Computed values

Within GFN1-xTB (tight binding), SnGe5 in Imm2 (+4.5% biaxial strain in the (010) plane) (remark: without LO-TO splitting) is found to have a highest zone-center phonon frequency of 225 cm⁻¹. Within DFT-r2SCAN, wurtzite cadmium sulfide in P6₃mc (under uniaxial strain of +1% in the [112̄0] direction) is found to have an energy relative to the unstrained cell of 0.313 meV/atom and a uniaxial stress, positive in tension of 0.476 GPa. Within Tersoff (force field), alpha-cristobalite SiO2 in P41212 (-1% biaxial strain in the (110) plane) is found to have an energy relative to the unstrained cell of 0.655 meV/atom and a mean in-plane stress, positive in tension of -0.689 GPa. Within rVV10, carbon disulfide in Cmce (pressurized to 1.5 GPa) is found to have a theoretical smallest direct gap of 2.359 eV. HfTi₂AlB in P4/mmm was studied in DFT-PBEsol, where its volume equals 16.2 Å³ per atom. Within AM05, InGaBP₃ in P3m1 (under uniaxial strain of -2% in the [0001] direction) (remark: doubtful: the gap is so narrow that the bands may be crossed or inverted) is found to have a theoretical smallest direct gap of 0.148 eV. In₅Ni in P4/mmm was studied in TPSS (remark: doubtful: it includes the strain energy of another functional's geometry), where its formation energy equals 0.01 eV per atom. Within DFT-r2SCAN, V₂BC in Amm2 (fixed Ti₂BC cell) is found to have a density of states within about 0.2 eV of the Fermi level of 0.596 states/eV per atom and a mean Fermi velocity of 3.508 10⁵ m/s.